Calculated properties

1. bare TiN(100), reaction MoOCl4 → MoOCl3* + Cl* at a full inhibitor layer of pyridine (bound by pyridine → C5H4N* + ½ H2; 4.5 per nm²), 1.78 nm² cell: r²SCAN+rVV10 (remark: its electronic state is in doubt) transition-state Mo–Cl distance (reacting atoms) 3.11 Å, transition-state Cl–Ti distance (reacting atoms) 2.62 Å
2. model Ru native oxide: disordered RuO2 overlayer on Ru(0001), 3.8 OH per nm², reaction MoCl5 → MoCl4* + Cl* at a full inhibitor layer of (dimethylamino)trimethylsilane (bound by SiMe3(NMe2) + H* → SiC3H9* + C2H7N; 2.5 per nm²), 1.57 nm² of surface per supercell: r²SCAN+rVV10 (remark: one patch of a glass that a learned potential made) transition-state Mo–Cl distance (reacting atoms) 3.19 Å, transition-state Cl–Ru distance (reacting atoms) 2.47 Å
3. clean (110) facet of W, reaction MoCl5 → MoCl4* + Cl* at a full inhibitor layer of acetylacetone (enol) (bound by Hacac → C5H7O2* + ½ H2; 2.7 per nm²), 1.48 nm² of surface per supercell: r²SCAN+rVV10 (remark: an unconfirmed saddle; other bonds change too; the inhibitors move aside, over an unknown barrier) transition-state Mo–Cl distance (reacting atoms) 3.31 Å, transition-state Mo–W distance (reacting atoms) 2.91 Å, transition-state Cl–W distance (reacting atoms) 2.63 Å